Simulation summary

## Na₃MnCr₂O₆ (C2/m, no. 12)
r2SCAN+U results
me* along b: 8.4 m0
me* (3° from a*): 17 m0
conduction-band effective mass at 3° from the c axis: 38 m0